* Ag3 O7 P2 (Imma): r2SCAN single-crystal elastic constant C44 23.8 GPa, single-crystal elastic constant C55 24.3 GPa, single-crystal elastic constant C66 23.8 GPa
* C5H4AgF3N2O3S (C2/c): r2SCAN+rVV10 single-crystal elastic constant C46 1.0 GPa
* Nb5SnB2 (I4/mcm): r2SCAN single-crystal elastic constant C11 383 GPa, single-crystal elastic constant C12 107 GPa, single-crystal elastic constant C13 133 GPa, single-crystal elastic constant C33 282 GPa, single-crystal elastic constant C44 141 GPa, single-crystal elastic constant C66 103 GPa
* Ni1 Se1 Te1 (Cm): r2SCAN+rVV10 (remark: elastically unstable) single-crystal elastic constant C11 116 GPa, single-crystal elastic constant C12 54.0 GPa, single-crystal elastic constant C13 28.0 GPa, single-crystal elastic constant C22 126 GPa, single-crystal elastic constant C23 28.1 GPa, single-crystal elastic constant C33 47.0 GPa
* NbTeO5 (P1): r2SCAN single-crystal elastic constant C45 23.4 GPa, single-crystal elastic constant C46 -32.4 GPa, single-crystal elastic constant C56 -19.2 GPa
* Cr3 O8 Rb1 (C2/m): r2SCAN+U single-crystal elastic constant C46 1.7 GPa
* K2NaYF6 (Fm-3m): r2SCAN single-crystal elastic constant C11 90.8 GPa, single-crystal elastic constant C12 17.7 GPa, single-crystal elastic constant C44 14.4 GPa
* Rh1 Si4 (P3121): r2SCAN single-crystal elastic constant C11 217 GPa, single-crystal elastic constant C12 102 GPa, single-crystal elastic constant C13 84.6 GPa, single-crystal elastic constant C33 283 GPa, single-crystal elastic constant C44 69.9 GPa, single-crystal elastic constant C14 6.7 GPa
* cubic CaTiO3: r2SCAN single-crystal elastic constant C11 373 GPa, single-crystal elastic constant C12 106 GPa, single-crystal elastic constant C44 106 GPa
* As2 Ba1 O8 Ti1 (C2/m): r2SCAN single-crystal elastic constant C11 82.2 GPa, single-crystal elastic constant C12 46.4 GPa, single-crystal elastic constant C13 21.7 GPa, single-crystal elastic constant C22 192 GPa, single-crystal elastic constant C23 46.5 GPa, single-crystal elastic constant C33 106 GPa
* C1 Ga1 Nb1 Ta1 (P63mc): r2SCAN single-crystal elastic constant C11 338 GPa, single-crystal elastic constant C12 102 GPa, single-crystal elastic constant C13 151 GPa, single-crystal elastic constant C33 311 GPa, single-crystal elastic constant C44 147 GPa
* Bi2 Ni1 O6 Sc1 (Pc): r2SCAN+U single-crystal elastic constant C11 222 GPa, single-crystal elastic constant C12 95.7 GPa, single-crystal elastic constant C13 95.5 GPa, single-crystal elastic constant C22 230 GPa, single-crystal elastic constant C23 103 GPa, single-crystal elastic constant C33 217 GPa